* Y<sub>3</sub>Mg<sub>3</sub>Ag<sub>2</sub> (space group P-62m): DFT-r2SCAN volume 25.5 Å³ per atom
* C<sub>10</sub>H<sub>11</sub>NO<sub>3</sub>S (space group P-1): r2SCAN+rVV10 quadrupole coupling size (S) 7.84 MHz, highest NQR line (S) 4.00 MHz